Calculated properties

r2SCAN+rVV10 gives a shorted SrRuO3(001)/PbTiO3(001)/SrRuO3(001) MFM stack (tetragonal P4mm ferroelectric, SrO electrode termination) (17 cation planes thick, ending in TiO2, cubic perovskite SrRuO3 strained to fit the film, abrupt single-domain model, with Nb in place of all the outermost cations at its top interface, polarized away from the top interface, reached by spontaneous reversal from the opposite polarity, at the interface that the polarization points toward) (remark: not checked against measurements; the film reconstructed here) a number of contacts per unit area between film Ti and electrode O atoms of 6.6 per nm², a shortest distance from a film titanium atom to an electrode oxygen atom of 1.80 angstrom, a mean contact distance d(Ti_film–O_electrode) of 1.80 angstrom, a number of contacts per unit area between film O and electrode Sr atoms of 26.6 per nm², a shortest distance from a film oxygen atom to an electrode strontium atom of 3.00 angstrom and a mean contact distance d(O_film–Sr_electrode) of 3.00 angstrom.